First-principles data

SrPb4S5 in Immm was studied in MACE-MPA-0 (machine-learned potential), where its modulus of rigidity (Hill average) equals 25.74 GPa, its Young's modulus (Voigt–Reuss–Hill average) equals 65.84 GPa, its highest Γ-point phonon frequency of the simulation cell equals 260.9 cm⁻¹, its Poisson's ratio ν_H in the Hill approximation equals 0.279, its longitudinal wave velocity of the polycrystalline aggregate equals 3.585 km s⁻¹ and its polycrystalline shear wave velocity equals 1.985 km s⁻¹.
PdRuF6 in R-3 was studied in DFT-PBEsol, where its modulus of rigidity (Hill average) equals 22.34 GPa, its Young's modulus (Voigt–Reuss–Hill average) equals 55.66 GPa, its elastic constant C11 equals 57.63 GPa, its elastic constant C12 equals 11.78 GPa, its elastic constant C13 equals 32.49 GPa and its elastic constant C33 equals 77.08 GPa.